First-principles data

CdHgTe₂ (P3m1, No. 156) by r2SCAN → calculated band gap 0.19 eV
(101) PdNi₂ surface (I4/mmm, No. 139), d_slab = 5.2 Å by PBE → surface energy 1.84 J/m²
Sn₃S₂Se₄ (C2/m, No. 12), free-standing 2D crystal, number of layers: 1 by PBE+D3(BJ) → formation energy -0.34 eV per atom
(110) CdSiBi₂ surface (I-42d, No. 122), d_slab = 11.5 Å by PBEsol → surface energy 0.39 J/m²
(100) SnGeO₄ surface (P-42₁m, No. 113), d_slab = 4.6 Å by PBEsol → electron affinity 5.79 eV
Ga6AlInN8 (Pm) by PBEsol (remark: doubtful: it includes the strain energy of another functional's geometry) → energy of mixing from Ga3AlN4 and Ga3InN4 in the Pmc21 structure 11.64 meV/atom
LiBr (I4/mmm), neutral Li vacancy, under +2% of biaxial strain in the (001) plane, 32-atom cell, Br-rich by PBEsol → formation energy 0.77 eV
K₅SnAs₃ (P2₁/c, No. 14), Va_{As}⁰ (6-fold site), 36-atom cell, μi = μi(pure element) by PET-OMat-S (machine-learned potential) → formation energy 1.47 eV
Na₄Ta₃NbO₁₂ (Im-3m, No. 229) by SevenNet-0 (machine-learned potential) → bulk modulus 190 GPa
Ti₂TaNbSi₈ (Cm, No. 8), Va_{Si}⁰ (site 5 of 6), 24-atom supercell by PBEsol → mean outward shift of the defect site's first shell of neighbours -0.073 Å, largest shift of a host atom 0.274 Å
In₂CO (P3m1, No. 156), N_{O}, 1 in every 9 substituted by PBE → lattice constant a 3.680 Å, lattice constant c 5.802 Å, mean distance from the doped site to its 4 nearest neighbours 2.208 Å, change in volume per atom -0.279 %
h-MgO (P63/mmc), (11-20) surface, 5.2 Å film by HSE06@PBE → ionization energy 6.63 eV; vs experiment: MgO (Fm-3m): ionisation energy = 9.1 eV (UPS)